* cubic Y$_{2}$O$_{3}$, As in an interstitial position: r2SCAN Bader charge of the As atom in charge state +5 2.69 e, Bader charge of the As atom in charge state +3 1.62 e, Bader charge of the As atom in charge state +1 0.50 e, Bader charge of the As atom in charge state -1 -0.73 e, Bader charge of the As atom in charge state -3 -1.69 e